Computed values

DFT (r2SCAN) gives HfO4Sn in P-421m a volume per atom of 12 Å³/atom.
DFT (r2SCAN) gives AgSbSe2 in P3m1 (at 4 GPa) a volume per atom of 28 Å³/atom.
DFT (PBEsol) gives ScCu2InO4 in C2/m (+2.4% biaxial strain in the (100) plane) a volume per atom of 14 Å³/atom.
PET-MAD-S 1.6 (machine-learned potential) predicts that Ba4O15SrZr5 in Cmmm has a volume per atom of 15 Å³/atom.
DFT (LDA) predicts that CuInSiO4 in I212121 (remark: doubtful: it relaxed to a cell whose proportions differ from the given one's by over 8%) has a volume per atom of 11 Å³/atom.
DFT (r2SCAN) gives Sc3Zn in Pm-3m a volume per atom of 21 Å³/atom.
DFT (r2SCAN) predicts that W3Ta3PtAg in Pmmm (-1.5% biaxial strain in the (001) plane) has a volume per atom of 16 Å³/atom.
DFT (PBE) gives BiIMn2 in P3m1 a volume per atom of 27 Å³/atom.